We ran r2SCAN-L on Cd₄CoCu₃ in P4/mmm, tetragonal and found that its total magnetic moment per atom is 0.2 Bohr magnetons per atom.

We ran LDA on CaPbTl2Se2Br2 in R3m (1 + 1 superlattice) and found that its harmonic average of the effective mass of holes over crystal directions is 0.360 m0.

When ordered Sr₀.₅Ca₀.₅F₂ in P4/nmm, tetragonal (superlattice, 4/4 stacking) is calculated with HSE06, the D_calc is 3.765 g/cm^3, the nearest-neighbor distance averaged over all atoms is 2.437 Å, the a-axis length is 3.981 Å, the cell parameter along the c axis is 22.67 Å, the average distance d_avg from Ca to the 8 nearest atoms is 2.404 Å and the average distance d_avg from Sr to the 8 nearest atoms is 2.484 Å.

When HfTe₄V in P3̄m1, trigonal (superlattice, 1/1 stacking) is calculated with LDA, the enthalpy of formation is -0.5 eV atom⁻¹.

When Y2CrFeIn in Pmmm (1 + 1 superlattice) is calculated with r2SCAN, the average distance d_avg from Cr to the 2 nearest atoms is 2.108 Å.

When InScTe₂ in P6̄m2, hexagonal (superlattice, 4/4 stacking) is calculated with PET-OMat-S (machine-learned potential), the enthalpy of formation is -0.8 eV atom⁻¹.

When Zr2Fe3W in R-3m is calculated with PBEsol+DMFT, the largest paramagnetic-state d-shell local moment at long times is 0.805 Bohr magnetons, the largest instantaneous d-electron local moment is 1.986 Bohr magnetons and the quasi-particle mass in units of the bare band mass is 1.849.

We ran r2SCAN on Hf2Sn in I4/mcm and found that its calculated band-gap energy is 0.0 eV.

When Co2Cu3Pd3 in Pmmm (1 + 1 superlattice) is calculated with LDA, the total magnetic moment per atom is 0.6 Bohr magnetons per atom.

We ran PBEsol on Au₂LaO₄Y in P3̄m1, trigonal (superlattice, 1/1 stacking) (remark: doubtful) and found that its harmonic average of the effective mass of holes over crystal directions is 1.261 m0.

When TiNbPd4Al2 in P-6m2 (1 + 1 superlattice) is calculated with PET-OMAD-S (machine-learned potential), the elastic Debye temperature θ_D is 351.8 K.

When AsCdPSi in P4̄, tetragonal (superlattice, 2/2 stacking) is calculated with LMBJ, the electron band mass is 0.41 m0.